Simulation summary

Within at 0 K, r²SCAN, the thulium gallium oxide TmGaO₃ (P6₃cm) is found to have a largest clamped Pockels coefficient r of 0.69 pm/V, a largest clamped n³r over the permittivity along the field of 0.46 pm/V and a clamped n³r in the best direction of 5.3 pm/V.
BiRuTe (P21/c) was studied in phonons at Γ and the response to a field (r²SCAN+rVV10), where its static permittivity, as AMSET was given it equals 36.6 and its polar phonon's effective energy equals 25 meV.
Ti₂GeH (101) (I4/mcm) was studied in r2SCAN, where its work function equals 3.6 eV.
Within perturbation theory (r²SCAN), Mo₂SbAs₃O₁₂ (Pm) is found to have an electronic permittivity, as AMSET was given it of 4.7.
Within the Boltzmann equation for a metal (r²SCAN, scaled by Ziman's formula, with PBEsol's spin-orbit correction), the calcium gold silicide CaAu₂Si₂ (I4/mmm) is found to have a phonon-limited resistivity at 77 K by Ziman's formula in r2SCAN, with any correction for spin-orbit coupling of 2.69 μΩ cm.
Within strained cells' levels (r²SCAN, without spin-orbit coupling), kesterite Cu₂BeSnS₄ (temperature: 600, bands: hse06, carriers: holes, doping: 19) is found to have a holes' deformation potential of 1.2 eV.
Within r2SCAN, the (110) surface of palladium telluride PdTe₅ (P2/m) is found to have a work function of 4.8 eV.
the lanthanum vanadium nitride La₃V₂N₆ (I4/mmm) was studied in r2SCAN, where its formation energy equals -1.5 eV/atom.
Within r²SCAN+rVV10, the rubidium cerium telluride RbCeTe₂ (R3̄m) is found to have a largest atomic moment of 1.04 μB, a magnetisation of 0.00 T and a lead of parallel spins over the best other order of -1 meV per magnetic atom.
Zr₃GeO₈ (I4̄2m) was studied in r²SCAN, without spin-orbit coupling, at 300 K, where its density-of-states mass of the electrons equals 2.82 mₑ and its density-of-states mass of the holes equals 4.11 mₑ.
Within HSEsol, In₂TeSe (R3m) is found to have a static dielectric constant of 10.
the calcium tin fluoride Ca₃SnF₂ (Cmcm) was studied in r²SCAN's bands fitted to HSE06's (with spin-orbit coupling), where its band gap of the bands used, in HSE06 with spin-orbit coupling equals 1.39 eV.
Within r²SCAN+rVV10, the (123̄2) surface of Hf₂CuAl₃ intermetallic (R3̄m) is found to have a work function of 4.1 eV.
MgZnSeS (P3m1) (temperature: 300, mass of: Mg, mass: 65.4) was studied in Boltzmann equation in the hybrid HSE06, with Mg's mass set to 65.4, where its mean lattice thermal conductivity at 300 K by the Boltzmann equation in HSE06, with one element's mass changed equals 15.79 W/(m K), its lattice thermal conductivity in its best direction at 300 K by the Boltzmann equation in HSE06, with one element's mass changed equals 17.16 W/(m K), its lattice thermal conductivity in its worst direction at 300 K by the Boltzmann equation in HSE06, with one element's mass changed equals 13.05 W/(m K), its ratio of the best direction's lattice thermal conductivity to the worst's at 300 K by the Boltzmann equation in HSE06, with one element's mass changed equals 1.31, its mean lattice thermal conductivity with one isotope of each element at 300 K by the Boltzmann equation in HSE06, with one element's mass changed equals 16.73 W/(m K) and its mean width of the phonons, as a share of their frequency, at 300 K by the Boltzmann equation in HSE06, with one element's mass changed equals 1.30 %.
Within r2SCAN, Li₆Sr₅ intermetallic (Cmmm) is found to have a bulk modulus of 13 GPa.
the mercury gallium oxide HgGa₂O₄ (Fd3̄m) was studied in HSE06, where its theoretical band gap equals 2.2 eV.
MgCdSi₂P₄ (I4̄) was studied in r²SCANh, of the electrons alone, at long wavelengths, where its birefringence equals 0.013 and its refractive index equals 2.863.
Within r2SCAN, the chromium cobalt silicide CrCoSi₂ (P2₁) is found to have a largest atomic moment of 0.75 μB, a magnetisation of 0.21 T, a size of the spin polarisation at Fermi level of 38 % and a lead of parallel spins over the best other order of 11 meV per magnetic atom.
The (001) surface of hafnium silicide Hf₅Si₄ (P4₁2₁2) was studied in r2SCAN, where its surface energy equals 2.2 J/m2.
Within r²SCAN+rVV10, ZrSeS₂ (P2₁/m) is found to have a lattice thermal conductivity in its best direction at 300 K by the Boltzmann equation in r2SCAN of 22.77 W/(m K).
Sr2AlNbO6 (Fm-3m) was studied in r²SCANh (remark: without LO-TO splitting), where its highest zone-center phonon frequency equals 864 cm-1.
The (312) surface of cesium oxide Cs₄O (I4₁/amd) was studied in r²SCAN+rVV10, where its work function equals 1.8 eV.
Within r2SCAN, Tc4FeAl5 (Pmmm) is found to have a net magnetic moment of 0.0 μB/atom.
Within r2SCAN, the (010) surface of HoNiCu₄ intermetallic (Cmmm) (spin polarisation off) is found to have a surface energy of 1.7 J/m2.